| Compound | Functional | low-frequency dielectric constant | experiment |
|---|---|---|---|
| cubic SrF$_2$ | DFT-LDA | 6.6 | static permittivity 6.5 (fluorite, 298 K) |